First-principles data

| Compound | Space group | Method | Remark | Result |
|---|---|---|---|---|
| monoclinic SiAs | - | HSE06 + spin-orbit coupling | - | undoped electrical conductivity over relaxation time at 900 K 0.0012 ×10¹⁸ per Ω m s |
| Ba$_3$TiTa$_2$O$_9$ | P$\bar{1}$, No. 2 | r2SCAN+U | has imaginary modes | lowest phonon frequency ω$_{min}$ (imaginary shown as negative) -104 cm-1 |
| BeAlB | F$\bar{4}$3m, No. 216 | r2SCAN + spin-orbit coupling | The undoped crystal's own electrons and holes change the coefficient by 10 μV/K or more up to 10²⁰ per cm³ at 300 K, up to 10²⁰ at 600 K and up to 10²⁰ at 900 K, and the second set's often at heavier doping and lower temperature too. Those values hang on the gap, and on giving electrons and holes the same relaxation time. r2SCAN can close a real gap. HSE06 gives these bands a gap of 0.24 eV | S (undoped, 300 K) 25 μV/K; S (undoped, 600 K) 21 μV/K; S (undoped, 900 K) 18 μV/K |
| Sr$_2$ZnSb$_2$ | Cmc2$_1$, No. 36 | r2SCAN+rVV10 and r2SCAN | - | stiffness coefficient c$_{11}$ 87.3 GPa; stiffness coefficient c$_{12}$ 28.7 GPa; stiffness coefficient c$_{13}$ 27.5 GPa; stiffness coefficient c$_{22}$ 65.7 GPa; stiffness coefficient c$_{23}$ 27.2 GPa; stiffness coefficient c$_{33}$ 41.5 GPa |